| Formula | Symmetry | System | Method | Result |
|---|---|---|---|---|
| Sn2Si4C5Ge | Pm | ε_[100] = +1%, uniaxial | PBE | density of states within about 0.4 eV of the Fermi level 0.090 states/eV per atom; energy relative to the unstrained cell 1.095 meV/atom; uniaxial stress, positive in tension 2.574 GPa |
| Sn3CuAu2 | P63/mmc | - | r²SCAN | density of states within about 0.4 eV of the Fermi level 0.326 states/eV per atom |
| BaSrHfNbO6 | I-4m2 | - | PBEsol | density of states within about 0.4 eV of the Fermi level 0.231 states/eV per atom |
| PbZnCu2S4 | Pmn21 | - | PBEsol | density of states within about 0.4 eV of the Fermi level 0.397 states/eV per atom; energy relative to the I-4 structure 9.32 meV/atom |